4H-silicon carbide, substitutional Ge impurity at the Si site complexed with a substitutional B impurity at the C site, 4H polytype, charge 0, spin 1/2, on the hexagonal site of Si and the quasi-cubic site of C, about C1 symmetry, nucleus: Si with 3 C at 1.87 to 1.90 Å and 1 B at 1.98 Å, 1.98 Å from the atom with the most spin / HSE (remark: the isotropic part lacks core polarization) / ²⁹Si isotropic hyperfine coupling constant -21.2 MHz / A_dip(²⁹Si) (A∥ = A_iso + 2A_dip) -19.5 MHz
diamond cubic Si (Fd-3m), Zn on Si's site next to interstitial Co, charge 0, spin 1/2, about Cs symmetry, nucleus: Si with 4 Si at 2.33 to 2.39 Å and 1 Co at 2.46 Å, 2.46 Å from the atom with the most spin / HSE (remark: the ground state is unsure; may be spin-contaminated; the isotropic part lacks core polarization) / ²⁹Si isotropic hyperfine coupling constant -21.8 MHz / A_dip(²⁹Si) (A∥ = A_iso + 2A_dip) 2.61 MHz